Q: What does r²SCAN give for Mg2Ir3PdSn4 [P-4m2]?
A: The Fermi-level DOS projected onto Pd 4d orbitals (per eV per Pd atom) is 0.13, the Fermi-level DOS projected onto Ir 5d orbitals (per eV per Ir atom) is 0.50, the Fermi-level DOS projected onto Sn 5s orbitals (per eV per Sn atom) is 0.056 and the Fermi-level DOS projected onto Sn 5p orbitals (per eV per Sn atom) is 0.37.

Task: estimate the r²SCAN result for Sr$_{2}$ZnSn$_{3}$ [Cm].
Answer: Fermi-level DOS projected onto Sr 4d orbitals (per eV per Sr atom) 0.36, Fermi-level DOS projected onto Zn 3d orbitals (per eV per Zn atom) 0.006, Fermi-level DOS projected onto Sn 5s orbitals (per eV per Sn atom) 0.034 and Fermi-level DOS projected onto Sn 5p orbitals (per eV per Sn atom) 0.18

Q: What does r²SCAN give for SmRuAsO [P4/nmm]?
A: The Fermi-level DOS projected onto Sm 5d orbitals (per eV per Sm atom) is 0.058, the Fermi-level DOS projected onto Ru 4d orbitals (per eV per Ru atom) is 0.68, the Fermi-level DOS projected onto As 4s orbitals (per eV per As atom) is 0.002, the Fermi-level DOS projected onto As 4p orbitals (per eV per As atom) is 0.11 and the Fermi-level DOS projected onto O 2p orbitals (per eV per O atom) is 0.014.

Q: What does r²SCAN give for LaMgCu$_{2}$Al [I$\bar{4}$m2]?
A: The Fermi-level DOS projected onto La 5d orbitals (per eV per La atom) is 1.57, the Fermi-level DOS projected onto La 4f orbitals (per eV per La atom) is 0.14, the Fermi-level DOS projected onto Cu 3d orbitals (per eV per Cu atom) is 0.14 and the Fermi-level DOS projected onto Al 3p orbitals (per eV per Al atom) is 1.30.

Task: estimate the r²SCAN result for Y$_{6}$PdSe$_{3}$S$_{2}$ [C2/m].
Answer: Fermi-level DOS projected onto Y 4d orbitals (per eV per Y atom) 0.63, Fermi-level DOS projected onto Pd 4d orbitals (per eV per Pd atom) 0.093, Fermi-level DOS projected onto Se 4p orbitals (per eV per Se atom) 0.082 and Fermi-level DOS projected onto S 3p orbitals (per eV per S atom) 0.046

Task: estimate the r²SCAN+rVV10 result for Y$_{4}$NiTe$_{2}$Se [P2/m].
Answer: Fermi-level DOS projected onto Y 4d orbitals (per eV per Y atom) 0.74, Fermi-level DOS projected onto Ni 3d orbitals (per eV per Ni atom) 0.24, Fermi-level DOS projected onto Te 5s orbitals (per eV per Te atom) 0.005, Fermi-level DOS projected onto Te 5p orbitals (per eV per Te atom) 0.11 and Fermi-level DOS projected onto Se 4p orbitals (per eV per Se atom) 0.049

Task: estimate the r²SCAN result for Y$_{8}$GeP$_{3}$Se$_{4}$ [R$\bar{3}$m].
Answer: Fermi-level DOS projected onto Y 4d orbitals (per eV per Y atom) 0.51, Fermi-level DOS projected onto Ge 4s orbitals (per eV per Ge atom) 0.002, Fermi-level DOS projected onto Ge 4p orbitals (per eV per Ge atom) 0.11, Fermi-level DOS projected onto P 3p orbitals (per eV per P atom) 0.064 and Fermi-level DOS projected onto Se 4p orbitals (per eV per Se atom) 0.071

Task: estimate the r²SCAN+rVV10 result for BaCoGe [Cmme].
Answer: Fermi-level DOS projected onto Ba 5d orbitals (per eV per Ba atom) 0.61, Fermi-level DOS projected onto Co 3d orbitals (per eV per Co atom) 0.41, Fermi-level DOS projected onto Ge 4s orbitals (per eV per Ge atom) 0.015 and Fermi-level DOS projected onto Ge 4p orbitals (per eV per Ge atom) 0.22

Q: What does r²SCAN give for Nb2V2W3 [C2/m]?
A: The Fermi-level DOS projected onto Nb 4d orbitals (per eV per Nb atom) is 0.58, the Fermi-level DOS projected onto V 3d orbitals (per eV per V atom) is 1.08 and the Fermi-level DOS projected onto W 5d orbitals (per eV per W atom) is 0.41.

Task: estimate the r²SCAN+rVV10 result for Zr$_{5}$As$_{2}$Te$_{4}$ [R$\bar{3}$m].
Answer: Fermi-level DOS projected onto Zr 4d orbitals (per eV per Zr atom) 0.51, Fermi-level DOS projected onto As 4s orbitals (per eV per As atom) 0.004, Fermi-level DOS projected onto As 4p orbitals (per eV per As atom) 0.044, Fermi-level DOS projected onto Te 5s orbitals (per eV per Te atom) 0.005 and Fermi-level DOS projected onto Te 5p orbitals (per eV per Te atom) 0.087

Q: What does r²SCAN give for BaInSn$_{6}$ [Amm2]?
A: The Fermi-level DOS projected onto Ba 5d orbitals (per eV per Ba atom) is 0.47, the Fermi-level DOS projected onto In 5s orbitals (per eV per In atom) is 0.13, the Fermi-level DOS projected onto In 5p orbitals (per eV per In atom) is 0.33, the Fermi-level DOS projected onto Sn 5s orbitals (per eV per Sn atom) is 0.066 and the Fermi-level DOS projected onto Sn 5p orbitals (per eV per Sn atom) is 0.34.

Q: What does r²SCAN give for MgTi$_{2}$Ir$_{2}$ [P4/mbm]?
A: The Fermi-level DOS projected onto Ti 3d orbitals (per eV per Ti atom) is 0.94 and the Fermi-level DOS projected onto Ir 5d orbitals (per eV per Ir atom) is 0.26.

Q: What does r²SCAN+rVV10 give for AgBiAuSe3 [P21/m]?
A: The Fermi-level DOS projected onto Ag 4d orbitals (per eV per Ag atom) is 0.41, the Fermi-level DOS projected onto Bi 6s orbitals (per eV per Bi atom) is 0.070, the Fermi-level DOS projected onto Bi 6p orbitals (per eV per Bi atom) is 0.10, the Fermi-level DOS projected onto Au 5d orbitals (per eV per Au atom) is 0.13 and the Fermi-level DOS projected onto Se 4p orbitals (per eV per Se atom) is 0.69.

Q: What does r²SCAN+rVV10 give for La$_{4}$GeBiTe$_{2}$ [P2/m]?
A: The Fermi-level DOS projected onto La 5d orbitals (per eV per La atom) is 0.44, the Fermi-level DOS projected onto La 4f orbitals (per eV per La atom) is 0.065, the Fermi-level DOS projected onto Ge 4s orbitals (per eV per Ge atom) is 0.001, the Fermi-level DOS projected onto Ge 4p orbitals (per eV per Ge atom) is 0.097, the Fermi-level DOS projected onto Bi 6s orbitals (per eV per Bi atom) is 0.001 and the Fermi-level DOS projected onto Bi 6p orbitals (per eV per Bi atom) is 0.071.

Task: estimate the r²SCAN result for HfTa5Ru6 [Cmmm].
Answer: Fermi-level DOS projected onto Hf 5d orbitals (per eV per Hf atom) 0.67, Fermi-level DOS projected onto Ta 5d orbitals (per eV per Ta atom) 1.02 and Fermi-level DOS projected onto Ru 4d orbitals (per eV per Ru atom) 0.71

Task: estimate the r²SCAN result for Nb$_{2}$MoRh [P4/mmm].
Answer: Fermi-level DOS projected onto Nb 4d orbitals (per eV per Nb atom) 0.82, Fermi-level DOS projected onto Mo 4d orbitals (per eV per Mo atom) 0.31 and Fermi-level DOS projected onto Rh 4d orbitals (per eV per Rh atom) 0.90

Q: What does r²SCAN give for C15 Laves phase GdRu$_{2}$?
A: The Fermi-level DOS projected onto Gd 5d orbitals (per eV per Gd atom) is 0.40, the Fermi-level DOS projected onto Gd 4f orbitals (per eV per Gd atom) is 0.022 and the Fermi-level DOS projected onto Ru 4d orbitals (per eV per Ru atom) is 1.16.

Q: What does r²SCAN+U+rVV10 give for CuMnI$_{4}$ [I$\bar{4}$]?
A: The Fermi-level DOS projected onto Cu 3d orbitals (per eV per Cu atom) is 1.07, the Fermi-level DOS projected onto Mn 3d orbitals (per eV per Mn atom) is 0.088 and the Fermi-level DOS projected onto I 5p orbitals (per eV per I atom) is 0.64.

Q: What does r²SCAN give for Zr$_{2}$V$_{3}$Mo [R$\bar{3}$m]?
A: The Fermi-level DOS projected onto Zr 4d orbitals (per eV per Zr atom) is 0.99, the Fermi-level DOS projected onto V 3d orbitals (per eV per V atom) is 1.28 and the Fermi-level DOS projected onto Mo 4d orbitals (per eV per Mo atom) is 0.33.

Task: estimate the r²SCAN+U+rVV10 result for Rb2CuBr3Cl [Immm].
Answer: Fermi-level DOS projected onto Cu 3d orbitals (per eV per Cu atom) 0.38, Fermi-level DOS projected onto Br 4p orbitals (per eV per Br atom) 0.13 and Fermi-level DOS projected onto Cl 3p orbitals (per eV per Cl atom) 0.20

Task: estimate the r²SCAN result for BaPtCuAl5 [Imm2].
Answer: Fermi-level DOS projected onto Ba 5d orbitals (per eV per Ba atom) 0.31, Fermi-level DOS projected onto Pt 5d orbitals (per eV per Pt atom) 0.17, Fermi-level DOS projected onto Cu 3d orbitals (per eV per Cu atom) 0.068 and Fermi-level DOS projected onto Al 3p orbitals (per eV per Al atom) 0.25

Task: estimate the r²SCAN+rVV10 result for La5AuS4 [C2/m].
Answer: Fermi-level DOS projected onto La 5d orbitals (per eV per La atom) 0.97, Fermi-level DOS projected onto La 4f orbitals (per eV per La atom) 0.16, Fermi-level DOS projected onto Au 5d orbitals (per eV per Au atom) 0.085 and Fermi-level DOS projected onto S 3p orbitals (per eV per S atom) 0.086

Q: What does r²SCAN give for Ti3MoN4 [Pm-3m]?
A: The Fermi-level DOS projected onto Ti 3d orbitals (per eV per Ti atom) is 0.68, the Fermi-level DOS projected onto Mo 4d orbitals (per eV per Mo atom) is 1.59 and the Fermi-level DOS projected onto N 2p orbitals (per eV per N atom) is 0.18.

Q: What does r²SCAN give for HoAl [Pbcm]?
A: The Fermi-level DOS projected onto Ho 5d orbitals (per eV per Ho atom) is 0.80 and the Fermi-level DOS projected onto Al 3p orbitals (per eV per Al atom) is 0.23.